Calculated properties

At the r²SCAN+U level, Li3NiIn2O6 (No. 12) shows a volume of 10 Å³ per atom.